DFT results

GAM gives Cu$_4$CaCdSi$_2$Te$_8$ (Amm2) (remark: doubtful: it includes the strain energy of another functional's geometry) an energy of mixing from Cu2CaSiTe4 and Cu2CdSiTe4 in the I-42m structure of 5.016 meV/atom.